{"formula": "tetragonal In14HfSb15(101) slab", "sg": "I-4", "xc": "PET-MAD, on structures that it relaxed and DFT didn't", "remark": "on the second side of (101), C next to Hf, H to Hf and Sb", "energy barrier for dissociating gaseous CH4 on the surface from a machine learning force field (MLFF), with structures optimised by the same model [eV]": 1.55, "energy barrier for CH4(ads) dissociation from a machine learning force field (MLFF), with structures optimised by the same model [eV]": 1.67, "MLIP transition-state energy for CH4 dissociation on MLIP-relaxed structures [eV]": 1.55}